Calculations on YMnInS3 (Pnma) with r2SCAN shifted to the HSE06 gap yield a theoretical onset above band gap of 0.06 eV, an onset of direct absorption at 10 per μm of 2.04 eV, a direct absorption at 589 nm of 12 per μm and an efficiency of an ideal solar cell 0.5 μm thick by direct absorption of 25.1 %.
Calculations on orthorhombic La3Ga3Al2 (Cmcm) with r2SCAN yield a nearest neighbours (Ga–Ga) of 2.45 Å, a nearest neighbours (Ga–Al) of 2.54 Å, a nearest neighbours (La–Ga) of 3.19 Å and a nearest neighbours (La–Al) of 3.26 Å.
With r2SCAN, we obtain for orthorhombic Ti4Ta2Ge5 (Ibam) a mean interband ε2 from 800 to 2500 nm of 38.
With r2SCAN, we obtain for tetragonal Y2AgAl8 (P4/mmm) a reflectance (450 nm) of 65 %, a reflectance (550 nm) of 60 %, a reflectance (633 nm) of 54 % and a reflectance (650 nm) of 53 %.
Calculations on monoclinic MoSb2Se (P2_1/c) with r2SCAN yield an elastic constant (C44) of 21.2 GPa, an elastic constant (C55) of 19.0 GPa, an elastic constant (C66) of 45.3 GPa, an elastic constant (C15) of -4.1 GPa, an elastic constant (C25) of -4.7 GPa and an elastic constant (C35) of -2.6 GPa.
Calculations on Ca4Mg4O(PO4)4F3 (C2) with r2SCAN yield a hole mass (at 10° from [10−1]) of 8.7 m_e, a hole mass (along b) of 15 m_e and a hole mass (at 27° from [101]) of 16 m_e.
Calculations on trigonal Ba3ZnU2O9 (P-3m1) with HSE06 yield a theoretical band gap of 3.81 eV.
Calculations on monoclinic caesium chromium tribromide (C2/c) with r2SCAN+U+rVV10 yield a shear modulus of 8.1 GPa, a Young's modulus of 21.0 GPa, a Poisson ratio of 0.30, a density of 4.47 g/cm³, a hydrostatic bulk modulus of 17.6 GPa and a universal anisotropy index of 2.1.
Calculations on tetragonal Ba2Mg4Sn3Ge (P-4m2) with r2SCAN yield a states at the Fermi level per eV per atom of its element (Ba 5d) of 0.18, a states at the Fermi level per eV per atom of its element (Sn 5s) of 0.023, a states at the Fermi level per eV per atom of its element (Sn 5p) of 0.50, a states at the Fermi level per eV per atom of its element (Ge 4s) of 0.063 and a states at the Fermi level per eV per atom of its element (Ge 4p) of 0.50.
Calculations on monoclinic Hf2TiCo2Pd2As4 (Pm) with r2SCAN yield a net spin moment (with spin-orbit coupling) of 1.40 μB per formula unit.
Calculations on tetragonal HfCuGeAs (P4/nmm) with r2SCAN yield a states at Fermi level with spin-orbit coupling of 0.12 per eV per atom.
Calculations on rhombohedral AgRhO3 (R-3) with r2SCAN yield a quadrupole coupling size (O) of 4.23 MHz and a highest NQR line (O) of 1.26 MHz.
Calculations on EuBCO (Ba2EuCu3O7) with r2SCAN yield a log moment slope with log volume of 0.16 and a hydrostatic bulk modulus of 120 GPa.
Calculations on monoclinic LaCuH4 (P2_1/m) with r2SCAN yield an interband ε2 (0.5 eV) of 4.6, an interband ε2 (0.75 eV) of 4.4, an interband ε2 (1 eV) of 8.3, an interband ε2 (1.25 eV) of 14, an interband ε2 (1.5 eV) of 16 and an interband ε2 (2 eV) of 12.
Calculations on monoclinic NaH2AsO4·H2O (P2_1/m) with HSE06 yield a theoretical band gap of 6.12 eV.
Calculations on Ni2Ru2Ir (P21/m) with r2SCAN yield a mean Bader basin volume (Ni) of 10.3 Å³, a mean Bader basin volume (Ru) of 13.3 Å³ and a mean Bader basin volume (Ir) of 15.4 Å³.
Calculations on C20H15N3O2 (P-1) with r2SCAN+rVV10 yield a mean Bader charge (C) of 0.24 e, a mean Bader charge (H) of 0.10 e, a mean Bader charge (O) of -1.20 e and a mean Bader charge (N) of -1.31 e.
Calculations on monoclinic Ca2NiSi2 (C2/m) with r2SCAN yield an elastic constant (C11) of 84.0 GPa, an elastic constant (C12) of 42.0 GPa, an elastic constant (C13) of 28.3 GPa, an elastic constant (C22) of 129 GPa, an elastic constant (C23) of 58.1 GPa and an elastic constant (C33) of 110 GPa.
Calculations on orthorhombic Rb2Co3Se4 (Fmmm) with r2SCAN+rVV10 shifted to the HSE06 gap yield a refractive index at 589 nm (along a) of 3.17, a refractive index at 589 nm (along b) of 3.16 and a refractive index at 589 nm (along c) of 2.69.
Calculations on K2TcO2F4 (C2/m) with r2SCAN yield a field gradient Vzz (F) of 11.7 ×10²¹ V/m² and a field gradient's asymmetry (F) of 0.29.
Calculations on HfFeRhGa (F-43m) with r2SCAN yield a volume of 14.5 Å³ per atom.
With HSE06, we obtain for orthorhombic Na2LaInF8 (Pmmm) a theoretical least direct gap of 6.82 eV and a theoretical band gap with spin-orbit coupling of 6.75 eV.
Calculations on tetragonal La2YMgN (P4/mmm) with r2SCAN+rVV10 yield a formation energy of -0.76 eV per atom.
Calculations on tetragonal Ba2IrPt3Sn4 (P-4m2) with r2SCAN yield an electrons per atom (filled shells, Ba 5p) of 6.0, a band centre from the Fermi level (filled shells, Ba 5p) of -13.36 eV, an electrons per atom (filled shells, Ir 5d) of 8.3, a band centre from the Fermi level (filled shells, Ir 5d) of -2.31 eV, an electrons per atom (filled shells, Pt 5d) of 9.1 and a band centre from the Fermi level (filled shells, Pt 5d) of -3.32 eV.